Simulation summary

HISS run on (10-11) Be2MgN2 surface (P-3m1), 6.8 Å slab finished: calculated band gap = 4.2 eV